| Crystal | Symmetry | System | Functional | Remark | Result |
|---|---|---|---|---|---|
| C49 titanium disilicide | Cmcm | r²SCAN geometry, a < c < b setting | r2SCAN | - | areal ballistic conductance for transport normal to the (001) plane 0.375 ×10¹⁵ S/m²; areal ballistic conductance for transport normal to the (100) plane 0.362 ×10¹⁵ S/m²; areal ballistic conductance for transport normal to the (010) plane 0.218 ×10¹⁵ S/m²; areal ballistic conductance for transport normal to the (110) plane 0.356 ×10¹⁵ S/m²; areal ballistic conductance for transport normal to the (101) plane 0.379 ×10¹⁵ S/m²; areal ballistic conductance for transport normal to the (011) plane 0.368 ×10¹⁵ S/m² |
| MoTaN | P4/nmm | r²SCAN geometry | PBEsol | the lattice has imaginary phonons at 295 K in one or more functionals | areal ballistic conductance for transport normal to the (001) plane 0.215 ×10¹⁵ S/m²; areal ballistic conductance for transport normal to the (100) plane 0.748 ×10¹⁵ S/m²; areal ballistic conductance for transport normal to the (110) plane 0.654 ×10¹⁵ S/m²; areal ballistic conductance for transport normal to the (101) plane 0.699 ×10¹⁵ S/m²; areal ballistic conductance for transport normal to the (111) plane 0.637 ×10¹⁵ S/m² |
| SnCu<sub>4</sub>Sc | F-43m | r²SCAN geometry | r2SCAN+SOC | the lattice has imaginary phonons at 295 K in one or more functionals | areal ballistic conductance for transport normal to the (001) plane 0.584 ×10¹⁵ S/m²; areal ballistic conductance for transport normal to the (110) plane 0.602 ×10¹⁵ S/m²; areal ballistic conductance for transport normal to the (111) plane 0.612 ×10¹⁵ S/m² |
| InAu<sub>2</sub>Lu | Fm-3m | r²SCAN geometry | PBEsol | - | areal ballistic conductance for transport normal to the (001) plane 0.682 ×10¹⁵ S/m²; areal ballistic conductance for transport normal to the (110) plane 0.689 ×10¹⁵ S/m²; areal ballistic conductance for transport normal to the (111) plane 0.727 ×10¹⁵ S/m² |
| Os<sub>5</sub>Sc<sub>2</sub>B<sub>4</sub> | Pbam | relaxed using the r2SCAN functional, c the shortest axis and b the longest | r2SCAN | - | areal ballistic conductance for transport normal to the (111) plane 0.139 ×10¹⁵ S/m² |
| In<sub>4</sub>PdSr | Cmcm | r²SCAN geometry, a < c < b setting | PBEsol | - | areal ballistic conductance for transport normal to the (001) plane 0.429 ×10¹⁵ S/m²; areal ballistic conductance for transport normal to the (100) plane 0.533 ×10¹⁵ S/m²; areal ballistic conductance for transport normal to the (010) plane 0.379 ×10¹⁵ S/m²; areal ballistic conductance for transport normal to the (110) plane 0.527 ×10¹⁵ S/m²; areal ballistic conductance for transport normal to the (101) plane 0.501 ×10¹⁵ S/m²; areal ballistic conductance for transport normal to the (011) plane 0.432 ×10¹⁵ S/m² |
| beta-brass (CuZn) | Pm-3m | r2SCAN structure | HSE06 | - | areal ballistic conductance for transport normal to the (001) plane 1.05 ×10¹⁵ S/m²; areal ballistic conductance for transport normal to the (110) plane 1.03 ×10¹⁵ S/m²; areal ballistic conductance for transport normal to the (111) plane 1.10 ×10¹⁵ S/m² |
| B20 AlPt | P2<sub>1</sub>3 | r²SCAN geometry | HSE06 | - | areal ballistic conductance for transport normal to the (001) plane 0.195 ×10¹⁵ S/m²; areal ballistic conductance for transport normal to the (110) plane 0.189 ×10¹⁵ S/m²; areal ballistic conductance for transport normal to the (111) plane 0.194 ×10¹⁵ S/m² |
| Y2CoGa8 | P4/mmm | r2SCAN structure | HSE06 | - | areal ballistic conductance for transport normal to the (001) plane 0.331 ×10¹⁵ S/m²; areal ballistic conductance for transport normal to the (100) plane 0.587 ×10¹⁵ S/m²; areal ballistic conductance for transport normal to the (110) plane 0.614 ×10¹⁵ S/m²; areal ballistic conductance for transport normal to the (101) plane 0.567 ×10¹⁵ S/m²; areal ballistic conductance for transport normal to the (111) plane 0.598 ×10¹⁵ S/m² |
| NiMoP<sub>2</sub> | P6<sub>3</sub>/mmc | r²SCAN geometry | r2SCAN | - | areal ballistic conductance for transport normal to the (0001) plane 0.356 ×10¹⁵ S/m²; areal ballistic conductance for transport normal to the (10-10) plane 0.354 ×10¹⁵ S/m²; areal ballistic conductance for transport normal to the (11-20) plane 0.346 ×10¹⁵ S/m²; areal ballistic conductance for transport normal to the (10-11) plane 0.358 ×10¹⁵ S/m² |
| BaPb3-type yttrium trialuminide | - | r²SCAN geometry | PBEsol | - | areal ballistic conductance for transport normal to the (0001) plane 0.404 ×10¹⁵ S/m²; areal ballistic conductance for transport normal to the (10-10) plane 0.386 ×10¹⁵ S/m²; areal ballistic conductance for transport normal to the (11-20) plane 0.391 ×10¹⁵ S/m²; areal ballistic conductance for transport normal to the (10-11) plane 0.392 ×10¹⁵ S/m² |
| D023 zirconium trialuminide | - | D0_23 structure | PBEsol | not checked against measurements | areal ballistic conductance for transport normal to the (001) plane 0.294 ×10¹⁵ S/m²; areal ballistic conductance for transport normal to the (100) plane 0.440 ×10¹⁵ S/m²; areal ballistic conductance for transport normal to the (110) plane 0.437 ×10¹⁵ S/m²; areal ballistic conductance for transport normal to the (101) plane 0.437 ×10¹⁵ S/m²; areal ballistic conductance for transport normal to the (111) plane 0.434 ×10¹⁵ S/m²; orientation-averaged ballistic conductance per unit area 0.396 ×10¹⁵ S/m² |
| Cu<sub>5</sub>Ca | P6/mmm | r²SCAN geometry | HSE06 | - | areal ballistic conductance for transport normal to the (0001) plane 0.945 ×10¹⁵ S/m²; areal ballistic conductance for transport normal to the (10-10) plane 0.648 ×10¹⁵ S/m²; areal ballistic conductance for transport normal to the (11-20) plane 0.662 ×10¹⁵ S/m²; areal ballistic conductance for transport normal to the (10-11) plane 0.871 ×10¹⁵ S/m² |
| IrCaSi<sub>3</sub> | I4mm | r²SCAN geometry | HSE06 | - | areal ballistic conductance for transport normal to the (001) plane 0.499 ×10¹⁵ S/m²; areal ballistic conductance for transport normal to the (100) plane 0.431 ×10¹⁵ S/m²; areal ballistic conductance for transport normal to the (110) plane 0.445 ×10¹⁵ S/m²; areal ballistic conductance for transport normal to the (101) plane 0.456 ×10¹⁵ S/m²; areal ballistic conductance for transport normal to the (111) plane 0.448 ×10¹⁵ S/m² |
| dirhodium phosphide (Rh<sub>2</sub>P) | Fm-3m | - | r2SCAN | not checked against measurements | areal ballistic conductance for transport normal to the (001) plane 0.800 ×10¹⁵ S/m²; areal ballistic conductance for transport normal to the (110) plane 0.771 ×10¹⁵ S/m²; areal ballistic conductance for transport normal to the (111) plane 0.782 ×10¹⁵ S/m²; orientation-averaged ballistic conductance per unit area 0.782 ×10¹⁵ S/m² |
| YIr2Si2 | I4/mmm | r2SCAN structure | PBEsol | - | areal ballistic conductance for transport normal to the (001) plane 0.560 ×10¹⁵ S/m²; areal ballistic conductance for transport normal to the (100) plane 0.399 ×10¹⁵ S/m²; areal ballistic conductance for transport normal to the (110) plane 0.382 ×10¹⁵ S/m²; areal ballistic conductance for transport normal to the (101) plane 0.428 ×10¹⁵ S/m²; areal ballistic conductance for transport normal to the (111) plane 0.409 ×10¹⁵ S/m² |
| ReTiSi | P-62m | r²SCAN geometry | LAK | - | areal ballistic conductance for transport normal to the (0001) plane 0.298 ×10¹⁵ S/m²; areal ballistic conductance for transport normal to the (10-10) plane 0.140 ×10¹⁵ S/m²; areal ballistic conductance for transport normal to the (11-20) plane 0.145 ×10¹⁵ S/m²; areal ballistic conductance for transport normal to the (10-11) plane 0.274 ×10¹⁵ S/m² |
| Co<sub>3</sub>ZrB<sub>2</sub> | P6/mmm | - | LAK | not checked against measurements; the lattice has imaginary phonons at 295 K in one or more functionals | areal ballistic conductance for transport normal to the (0001) plane 1.02 ×10¹⁵ S/m²; areal ballistic conductance for transport normal to the (10-10) plane 0.381 ×10¹⁵ S/m²; areal ballistic conductance for transport normal to the (11-20) plane 0.379 ×10¹⁵ S/m²; areal ballistic conductance for transport normal to the (10-11) plane 0.884 ×10¹⁵ S/m²; orientation-averaged ballistic conductance per unit area 0.663 ×10¹⁵ S/m² |
| Ta5Ga3 | I4/mcm | r2SCAN structure | r2SCAN | - | areal ballistic conductance for transport normal to the (001) plane 0.452 ×10¹⁵ S/m²; areal ballistic conductance for transport normal to the (100) plane 0.263 ×10¹⁵ S/m²; areal ballistic conductance for transport normal to the (110) plane 0.255 ×10¹⁵ S/m²; areal ballistic conductance for transport normal to the (101) plane 0.434 ×10¹⁵ S/m²; areal ballistic conductance for transport normal to the (111) plane 0.414 ×10¹⁵ S/m² |
| Cd<sub>2</sub>Ba | Imma | r2SCAN-relaxed structure, a < b < c | r2SCAN | - | areal ballistic conductance for transport normal to the (001) plane 0.240 ×10¹⁵ S/m²; areal ballistic conductance for transport normal to the (100) plane 0.276 ×10¹⁵ S/m²; areal ballistic conductance for transport normal to the (010) plane 0.226 ×10¹⁵ S/m²; areal ballistic conductance for transport normal to the (110) plane 0.270 ×10¹⁵ S/m²; areal ballistic conductance for transport normal to the (101) plane 0.265 ×10¹⁵ S/m²; areal ballistic conductance for transport normal to the (011) plane 0.244 ×10¹⁵ S/m² |
| RuLuB<sub>4</sub> | Pbam | relaxed using the r2SCAN functional, c the shortest axis and b the longest | r2SCAN+SOC | - | areal ballistic conductance for transport normal to the (111) plane 0.245 ×10¹⁵ S/m² |
| L12 Pt3Ag | Pm-3m | r2SCAN structure | r2SCAN | - | areal ballistic conductance for transport normal to the (001) plane 1.07 ×10¹⁵ S/m²; areal ballistic conductance for transport normal to the (110) plane 1.07 ×10¹⁵ S/m²; areal ballistic conductance for transport normal to the (111) plane 1.04 ×10¹⁵ S/m² |
| InNi<sub>2</sub>Y<sub>2</sub> | Cmmm | relaxed using the r2SCAN functional, c the shortest axis and b the longest | LAK | - | areal ballistic conductance for transport normal to the (001) plane 0.507 ×10¹⁵ S/m²; areal ballistic conductance for transport normal to the (100) plane 0.590 ×10¹⁵ S/m²; areal ballistic conductance for transport normal to the (010) plane 0.271 ×10¹⁵ S/m²; areal ballistic conductance for transport normal to the (110) plane 0.586 ×10¹⁵ S/m²; areal ballistic conductance for transport normal to the (101) plane 0.633 ×10¹⁵ S/m²; areal ballistic conductance for transport normal to the (011) plane 0.508 ×10¹⁵ S/m² |
| Lu<sub>3</sub>Ge<sub>4</sub> | Cmcm | r2SCAN-relaxed structure, a < b < c | PBEsol | - | areal ballistic conductance for transport normal to the (111) plane 0.316 ×10¹⁵ S/m² |
| BiBa<sub>2</sub>Sb<sub>2</sub> | Immm | r2SCAN-relaxed structure, a < b < c | PBEsol | without dispersion, so weakly bound layers or chains may lie too far apart | areal ballistic conductance for transport normal to the (111) plane 0.286 ×10¹⁵ S/m² |
| Au<sub>7</sub>Rb<sub>3</sub> | Cmmm | r²SCAN geometry, a < c < b setting | PBEsol | - | areal ballistic conductance for transport normal to the (111) plane 0.231 ×10¹⁵ S/m² |
| TlLa<sub>3</sub>C | Pm-3m | r²SCAN geometry | LAK | - | areal ballistic conductance for transport normal to the (001) plane 0.180 ×10¹⁵ S/m²; areal ballistic conductance for transport normal to the (110) plane 0.179 ×10¹⁵ S/m²; areal ballistic conductance for transport normal to the (111) plane 0.181 ×10¹⁵ S/m² |
| La3Pd4Zn4 | Immm | r2SCAN structure, axes a < b < c | PBEsol | - | areal ballistic conductance for transport normal to the (001) plane 0.327 ×10¹⁵ S/m²; areal ballistic conductance for transport normal to the (100) plane 0.499 ×10¹⁵ S/m²; areal ballistic conductance for transport normal to the (010) plane 0.397 ×10¹⁵ S/m²; areal ballistic conductance for transport normal to the (110) plane 0.493 ×10¹⁵ S/m²; areal ballistic conductance for transport normal to the (101) plane 0.492 ×10¹⁵ S/m²; areal ballistic conductance for transport normal to the (011) plane 0.385 ×10¹⁵ S/m² |
| ZnRhLa | Pnma | r²SCAN geometry, b < a < c setting | r2SCAN+SOC | - | areal ballistic conductance for transport normal to the (001) plane 0.228 ×10¹⁵ S/m²; areal ballistic conductance for transport normal to the (100) plane 0.269 ×10¹⁵ S/m²; areal ballistic conductance for transport normal to the (010) plane 0.386 ×10¹⁵ S/m²; areal ballistic conductance for transport normal to the (110) plane 0.367 ×10¹⁵ S/m²; areal ballistic conductance for transport normal to the (101) plane 0.267 ×10¹⁵ S/m²; areal ballistic conductance for transport normal to the (011) plane 0.381 ×10¹⁵ S/m² |
| InAu<sub>2</sub>Lu<sub>2</sub> | P4/mbm | r²SCAN geometry | PBEsol | - | areal ballistic conductance for transport normal to the (001) plane 0.640 ×10¹⁵ S/m²; areal ballistic conductance for transport normal to the (100) plane 0.329 ×10¹⁵ S/m²; areal ballistic conductance for transport normal to the (110) plane 0.315 ×10¹⁵ S/m²; areal ballistic conductance for transport normal to the (101) plane 0.619 ×10¹⁵ S/m²; areal ballistic conductance for transport normal to the (111) plane 0.599 ×10¹⁵ S/m² |
| Rh<sub>2</sub>Si | Pnma | r²SCAN geometry, b < a < c setting | LAK | - | areal ballistic conductance for transport normal to the (111) plane 0.510 ×10¹⁵ S/m² |
| RhTaGe | Pnma | r²SCAN geometry, b < a < c setting | PBEsol | - | areal ballistic conductance for transport normal to the (001) plane 0.119 ×10¹⁵ S/m²; areal ballistic conductance for transport normal to the (100) plane 0.129 ×10¹⁵ S/m²; areal ballistic conductance for transport normal to the (010) plane 0.144 ×10¹⁵ S/m²; areal ballistic conductance for transport normal to the (110) plane 0.140 ×10¹⁵ S/m²; areal ballistic conductance for transport normal to the (101) plane 0.120 ×10¹⁵ S/m²; areal ballistic conductance for transport normal to the (011) plane 0.139 ×10¹⁵ S/m² |